Computed values

According to MACE-MPA-0 (machine-learned potential), SnSiO4 (space group P4122) has a frequency of the highest optical mode at Γ in the computed cell of 1102 cm-1 and a configurational energy (F-43m ordering taken as zero) of 13.82 meV per atom. According to EAM (force field), CoPtAl2 (space group R3) has a frequency of the highest optical mode at Γ in the computed cell of 330.8 cm-1. At the SevenNet-l3i5 (machine-learned potential) level, SrCaCoMoO6 (space group P4/n) shows a frequency of the highest optical mode at Γ in the computed cell of 781.4 cm-1 and a configurational energy (I-4 ordering taken as zero) of 1.264 meV per atom. At the PET-OMAD-S (machine-learned potential) level, Y4Pt4GaSn (space group P4/mbm) shows a frequency of the highest optical mode at Γ in the computed cell of 199.9 cm-1 and a configurational energy (P4/m ordering taken as zero) of 1.681 meV per atom.